[WC] Ba2 O6 Sc1 Sn1 (space group P4/mmm): density of states within about 0.4 eV of the Fermi level = 0.705 states/eV per atom
[HISS] Sr3Cu4Al2 (space group C2/m), (110) surface, 12.0 Å film (remark: doubtful: it includes the strain energy of another functional's geometry): surface energy = 0.93 J/m2
[r2SCAN meta-GGA] Bi4 In8 S1 Se3 (space group C222): volume = 27.6 Å³/atom
[PET-OMAD-S (machine-learned potential)] Hf1 In1 Rh1 Ru1 (space group F-43m), neutral Ru-on-Hf antisite (RuHf), 32-atom simulation cell, with respect to the elemental phases: formation energy = 3.81 eV
[DFT (PBEsol)] Al4 As1 In1 P4 (space group R3m) (remark: without LO-TO splitting): highest zone-center phonon = 460 cm-1
[PBEsol+D3(BJ)+U] Eu2Zn4SiGe3 (space group Amm2): magnetic moment = 1.41 μB/atom
[DFT (PBEsol)] Co1 Cu3 Ni1 Pt1 (space group Cm): magnetic moment = 0.32 μB/atom
[MACE-MPA-0 (machine-learned potential)] Rh7Pd (space group Fm-3m), Cd substituting for Pd, 1 in 4: substitution energy = 0.10 eV
[DFT-LDA] B1 Cu1 O2 (space group I-42d), Al atom occupying a B lattice site (AlB), 1 out of 10 (remark: doubtful: it includes the strain energy of another functional's geometry): substitution energy = -1.58 eV
[DFT (PBEsol)] (010)-oriented Ba1 Cu1 La1 S3 surface (space group P21/m), 8.1-Å-thick slab: ionization potential = 4.28 eV
[HSEsol] Cd2ZnSeTe2 (space group I-4m2), (100) surface, 11.0 Å film: theoretical smallest direct gap = 1.965 eV
[HSE12] (100)-oriented K2 Se4 Tl1 V1 surface (space group I-42m), 7.8-Å-thick slab (remark: doubtful: it includes the strain energy of another functional's geometry): surface energy = 0.16 J/m2
[HSEsol] Nb2 O11 W2 (space group R-3m), nanosheet, N = 2 layers: ionization potential = 10.11 eV
[r2SCAN meta-GGA] Ru2IrNiAl4 (space group R-3m), neutral Ir-on-Al antisite (8-fold site), 32-atom cell: mean outward shift of the defect site's first shell of neighbours = 0.032 Å, largest shift of a host atom = 0.066 Å
[r2SCAN meta-GGA] (100)-oriented As2 Ga1 Ni7 surface (space group I4/mmm), 3.6-Å-thick slab: mean distance to the nearest neighbour = 2.274 Å, shortest distance between two atoms = 2.229 Å
[HSE06 hybrid DFT] Bi2 Ge1 O5 (space group Cmc21): theoretical band gap = 3.72 eV [measured: Bi2 Ge1 O5 (orthorhombic, Cmc21): optical gap = 3.35 eV (powder, nanostructure, from absorption edge near 370 nm, nanosheet microflowers, UV-vis diffuse reflectance)]
[DFT (PBEsol)] Rh4Pd, (001) film, about 14 Å thick ({110} on the underlying cubic axes), with Co for the outermost Rh: magnetic moment = 0.50 μB/atom
[DFT-LDA] Cu5Ge (space group C2/m), neutral Cu-on-Ge antisite, 36-atom cell: density of states within about 0.4 eV of the Fermi level = 0.303 states/eV per atom
[r2SCAN meta-GGA] N1 Pd1 Ti2 (space group R-3m), neutral N vacancy defect (VN), 28-atom host supercell (remark: doubtful: the average over energy may be far from the value at the Fermi level itself, and can even change the other way): density of states within about 0.4 eV of the Fermi level = 0.714 states/eV per atom
[SOGGA11] Ge4 Pt3 Ru1 Sr2 (space group P-4m2), Ni atom occupying a Pt lattice site (NiPt) (4-fold site), 1 out of 9: density of states within about 0.4 eV of the Fermi level = 0.460 states/eV per atom
[DFT-LDA] TlSe-type InGaSe2 (space group I4/mcm), (100) surface, 4.0 Å film: electron affinity = 5.23 eV
[DFT-LDA] Al1 In1 N6 Sc4 (space group Pmm2), neutral Sc-on-Al antisite (ScAl), 48-atom simulation cell, with respect to the elemental phases (remark: doubtful: it includes the strain energy of another functional's geometry): formation energy = -2.12 eV
[DFT (PBEsol)] O8 S1 Se1 Te2 (space group Cm): formation energy = -1.06 eV/atom
[DFT (PBEsol)] Al5 Co4 Ru1 (space group P4/mmm) (remark: without LO-TO splitting): highest zone-center phonon = 420 cm-1
[r2SCAN meta-GGA] Au3 B4 Pt1 (space group C222): reflectance at 589 nm = 37.62 %, refractive index at 589 nm = 1.411, extinction coefficient at 589 nm = 1.798, refractive index at 193 nm = 1.682, extinction coefficient at 193 nm = 1.671
[r2SCAN+rVV10] As1 Ni2 Sn1 (space group Pmmn): formation energy = -0.31 eV/atom
[r2SCAN meta-GGA] Ge1 N4 Si1 Zn2 (space group Pm), neutral N-on-Zn antisite (NZn) (4-fold site), 32-atom simulation cell, with respect to the elemental phases: formation energy = 5.28 eV
[r2SCAN meta-GGA] MgCu6Zn6 (space group P6/mmm), (10-11) surface, 3.8 Å film: mean distance to the nearest neighbour = 2.475 Å, distance between the film's outermost nuclei = 2.569 Å, shortest distance between two atoms = 2.397 Å
[LAK] WO3 (space group P4/nmm), Li substituting for W, 1 in 8: net spin moment of the cell = 1 μB, largest spin moment on one atom = 1.389 μB
[DFT (PBEsol)] Hg3S2Se (space group P3m1): bulk modulus = 57 GPa
[r2SCAN meta-GGA] Sr2TaO4 (space group I4/mmm): lattice constant a = 4.007 Å, lattice constant c = 12.68 Å, density = 6.853 g/cm³, mean distance to the nearest neighbour = 2.138 Å, shortest distance between two atoms = 2.004 Å
[DFT (PBEsol)] Al5 Nb1 Rh4 (space group P4/mmm), Ta atom occupying a Nb lattice site (TaNb), 1 out of 4: density of states within about 0.4 eV of the Fermi level = 0.349 states/eV per atom